Simulation summary

Q: What does r2SCAN on r2SCAN+rVV10 geometries give for an O atom (in OH; bonded to H, and to Si of the surface) of reacted atomic O (turned into OH (with H from the slab, on Si)) on α-cristobalite SiO2(101) with 4.9 Si-H per nm² (coverage = 0.61/nm2) (remark: other products may be lower)?
A: The Bader effective charge of oxygen in the ground state is -1.45 e, the Bader charge on O in the core-hole state, including the charge of the hole is -0.82 e and the gain in QTAIM electron population of the adsorbate due to the core hole (exaggerates the charge transfer) is 0.17.

Task: estimate the r2SCAN on r2SCAN+rVV10 geometries result for an O atom (in C9H24NO3Si, which has no bond to the surface; bonded to C and Si; one of 3 alike) of reacted (3-aminopropyl)triethoxysilane (turned into C9H24NO3Si (with H from the slab, with no bond to the surface)) on (0001) surface of ruthenium with every fcc hollow occupied by one hydrogen atom (coverage = 0.63/nm2) (remark: other products may be lower).
Answer: Bader effective charge of oxygen in the ground state -1.40 e and max–min spread in initial-state O 1s chemical shifts among like atoms 0.44 eV

Task: estimate the r2SCAN meta-GGA result for the O self-interstitial in cubic Y2O3 (space group Ia-3) (in the q = +2 charge state).
Answer: Bader atomic charge at a single O site (distance to defect centre: 0.0 Å) -0.25 e, avg. Bader charge (2 O sites, 1.5 Å from defect center) -0.72 e, Bader atomic charge at a single Y site (distance to defect centre: 2.3 Å) 2.17 e, Bader atomic charge at a single Y site (distance to defect centre: 2.5 Å) 2.20 e, Bader atomic charge at a single O site (distance to defect centre: 2.7 Å) -1.45 e and Bader atomic charge at a single Y site (distance to defect centre: 2.9 Å) 2.20 e

Task: estimate the r2SCAN on r2SCAN+rVV10 geometries result for a surface O atom (bonded to Zn and Ga, and to Al of the adsorbate; 0.4 Å below the adsorbate-free surface's top heavy atom) beside intact adsorbed AlMe2(OiPr) on amorphous InGaZnO4 with 6.9 OH per nm² (coverage 0.86 per nm²) (remark: one small patch, and a learned potential made the glass; the surface is metastable, as it has a lower form; a bond of the surface opens).
Answer: Bader effective charge of oxygen in the ground state -1.42 e and Bader charge on O in the core-hole state, including the charge of the hole -0.85 e

Q: What does r2SCAN on r2SCAN+rVV10 geometries give for an O atom (bonded to H and C; donating an H bond to F, donating an H bond to O) of intact adsorbed hexafluoroacetylacetone (enol) on fluorinated monoclinic HfO2(-111), with 18.3 F per nm² (coverage 0.76 per nm²) (remark: the surface is metastable, as it has a lower form; a bond of the surface opens)?
A: The Bader effective charge of oxygen in the ground state is -1.22 e, the Bader charge on O in the core-hole state, including the charge of the hole is -0.76 e and the gain in QTAIM electron population of the adsorbate due to the core hole (exaggerates the charge transfer) is 0.09.

Task: estimate the r2SCAN meta-GGA result for Na on Zn's site next to interstitial H in wurtzite ZnO (space group P63mc) (charge 0, atom: O with 1 H at 0.98 Å, 3 Zn at 2.10 to 2.11 Å and 1 Na at 2.27 Å, 1.0 Å from the defect).
Answer: ground-state partial charge on oxygen from Bader analysis -1.31 e and change in O Bader charge relative to the perfect crystal -0.04 e

Task: estimate the r2SCAN meta-GGA result for a pair made of the O self-interstitial and the O self-interstitial in alpha-Al2O3 (charge 0, atom: O with 4 Al at 1.80 to 2.12 Å and 1 O at 2.19 Å, 2.5 Å from the defect).
Answer: ground-state partial charge on oxygen from Bader analysis -1.64 e and change in O Bader charge relative to the perfect crystal 0.03 e

Task: estimate the r2SCAN meta-GGA result for a pair made of the O self-interstitial and the O self-interstitial in beta-Ga2O3 (charge 0, on the O site with 3 Ga at 1.84 to 1.94 Å, atom: O with 3 Ga at 1.84 to 1.90 Å, 2.5 Å from the defect).
Answer: ground-state partial charge on oxygen from Bader analysis -1.27 e and change in O Bader charge relative to the perfect crystal 0.03 e